{"formula": "hexagonal WN", "sg": "P6_3mc", "xc": "r²SCAN", "density [g/cm³]": 16.21, "energy above competing phases [meV/atom]": 216, "cohesive energy [eV/atom]": 6.64, "states at Fermi level [per eV per atom]": 0.39, "expt.": "WN (phase not stated): density = 15.94 g/cm³"}
{"formula": "CoTe3", "sg": "Pnnm", "case": "(102) surface, no spin", "xc": "r2SCAN+rVV10", "work function [eV]": 4.90}
{"formula": "NaBa7MnMo7O32", "sg": "P-4", "case": "share: 20", "xc": "HSE06 with 20% exact exchange", "band gap by HSE06 with 20% exact exchange [eV]": 2.33}
{"formula": "orthorhombic PbGaF7", "sg": "Imma", "xc": "r2SCAN+rVV10", "net moment [μB/atom]": 0.00}
{"formula": "monoclinic ordered Sr0.5Ca0.5BeO2", "sg": "Pc", "case": "(100) face", "xc": "r2SCAN+rVV10", "surface energy [J/m2]": 0.94}
{"formula": "Au3Zn (R2)", "xc": "r²SCAN", "shear modulus [GPa]": 35, "Young's modulus [GPa]": 97}
{"formula": "rhombohedral Rb2ScInSe4", "sg": "R-3m", "xc": "HSE", "theoretical least direct gap [eV]": 2.34, "theoretical band gap with spin-orbit coupling [eV]": 2.18}
{"formula": "monoclinic AgSb2O6", "sg": "C2/c", "xc": "HSE", "theoretical band gap [eV]": 2.00}
{"formula": "rhombohedral GaHfSe3", "sg": "R3m", "xc": "r2SCAN+rVV10", "shear modulus [GPa]": 23, "Young's modulus [GPa]": 57}
{"formula": "hexagonal Co7Ge4", "sg": "P6_3/mmc", "xc": "r²SCAN", "density [g/cm³]": 9.02, "energy above competing phases [meV/atom]": 70, "cohesive energy [eV/atom]": 4.42, "states at Fermi level [per eV per atom]": 0.45}
{"formula": "triclinic Ca7Y5Os4O24", "sg": "P1", "xc": "r2SCANh", "energy of formation [eV/atom]": -2.78}
{"formula": "Ti8Ir4PtAu3Zn2", "sg": "Cmmm", "xc": "r²SCAN", "energy of formation [eV/atom]": -0.68}